First-principles data

| crystal | symmetry | system | theory | remark | result |
|---|---|---|---|---|---|
| alpha-Al2O3 | R-3c | P on Al's site, charge +1, spin 1/2, about C3 symmetry, nucleus: O with 4 Al at 1.85 to 2.00 Å, 4.15 Å from the atom with the most spin, mean of 3 alike | DD-PBE0 on HSE06 geometries | this charge is never the stable one | Fermi contact hyperfine coupling a_iso of ¹⁷O -3.69 MHz; b(¹⁷O) in A∥ = a + 2b -0.56 MHz; ¹⁷O NQCC 2.61 MHz; atomic spin population (Voronoi partitioning) 0.003 electrons |
| amorphous InGaZnO4 | - | O atom (bonded to 2 In and 2 Zn; 3.58 Å from the defect) at interstitial H (charge +1; as a hydroxyl; nearest metals Ga at 2.3 Å, In at 2.7 Å, In at 2.8 Å, Ga at 2.8 Å and In at 3.0 Å) | r2SCAN meta-GGA | not checked against measurements; a learned potential made the glass; without the cell's charged background, about 0.2 eV higher per unit of positive charge; with the core hole its sign may differ | O 1s binding energy shift in the initial-state approximation, relative to the O mean in the pristine film 0.19 eV; initial-state ΔBE(O 1s) vs. the same atom without the defect 0.11 eV |